DFT results

1. CdCl<sub>6</sub>InPu (P-31c, No. 163): r2SCAN+rVV10 energy above hull 67 meV/atom, cohesive energy 3.48 eV/atom, density 4.11 g/cm³, formation energy with spin-orbit coupling -1.741 eV/atom
2. C<sub>12</sub>H<sub>12</sub>ClNO<sub>3</sub> (P-1, No. 2): r2SCAN+rVV10 shifted to the HSE06 gap refractive index at long wavelengths 1.80, electronic permittivity 3.26, refractive index at 589 nm 1.88, birefringence at long wavelengths 0.511, birefringence at 589 nm 0.640, Abbe number 12